{"compound": "the reaction CoH(PF3)4* → Co(PF3)4* + H* on Si-terminated CoSi2(111)", "method": "harmonic transition-state theory on optB88-vdW//rev-vdW-DF2", "remark": "the same calculation in rev-vdW-DF2 missed its lab check on barriers; the surface itself rearranges", "log10 of the backward rate constant in site⁻¹ s⁻¹ at 300 °C and unit coverages": 9.5}
{"compound": "the reaction CH3NH* → CH2NH* + H* on Si-terminated TaSi2(10-12)", "method": "harmonic transition-state theory on r²SCAN+rVV10//rev-vdW-DF2", "remark": "the same calculation in rev-vdW-DF2 missed its lab check on barriers; the surface itself rearranges", "log10 of the backward rate constant in site⁻¹ s⁻¹ at 300 °C and unit coverages": 1.9}
{"compound": "surface reaction NH3(ads) + F(ads) → NH2(ads) + HF(ads) on Mo(111)", "method": "harmonic transition-state theory on RPBE//rev-vdW-DF2", "log10 of the backward rate constant in site⁻¹ s⁻¹ at 300 °C and unit coverages": 11.0}
{"compound": "the reaction HCl* + O* → OH* + Cl* on Mo/N-terminated β-Mo2N(001)", "method": "harmonic transition-state theory on optB88-vdW//rev-vdW-DF2", "remark": "the same calculation in rev-vdW-DF2 missed its lab check on barriers; no saddle, as the path falls straight to the products", "log10 of the backward rate constant in site⁻¹ s⁻¹ at 300 °C and unit coverages": 1.0}